Calculated properties

Q: What does DFT-PBEsol give for ordered CdSe<sub>0.5</sub>Te<sub>0.5</sub> in R3m (biaxially strained by -3% in the (0001) plane)?
A: The lattice constant a is 4.317 Å, the lattice constant c is 22.38 Å, the density is 5.948 g/cm³, the mean distance to the nearest neighbour is 2.658 Å, the shortest distance from Te to its first shell of neighbours is 2.750 Å and the longest distance from Te to its first shell of neighbours is 2.796 Å.

Task: estimate the DFT-PBE result for HfTa<sub>2</sub>C<sub>3</sub> in P-3m1.
Answer: lattice constant a 3.205 Å, lattice constant c 7.847 Å, density 13.71 g/cm³, mean distance to the nearest neighbour 2.257 Å, shortest distance from Hf to its first shell of neighbours 2.305 Å and longest distance from Hf to its first shell of neighbours 2.305 Å

Q: What does PBE+U give for Rb<sub>6</sub>Cr<sub>2</sub>O<sub>7</sub> in P2<sub>1</sub>/c?
A: The lattice constant a is 6.930 Å, the lattice constant b is 9.583 Å, the lattice constant c is 11.76 Å and the β of the conventional cell is 124.3 °.

Task: estimate the DFT-PBE result for ordered In<sub>0.5</sub>Ga<sub>0.25</sub>Al<sub>0.25</sub>Sb in Pm.
Answer: lattice constant a 6.434 Å, lattice constant b 4.539 Å, lattice constant c 9.096 Å, density 5.085 g/cm³ and mean distance to the nearest neighbour 2.735 Å